Calculations on monoclinic HgNaSe (space group C2/m) with r2SCAN meta-GGA yield a volume of 28.6 Å³/atom.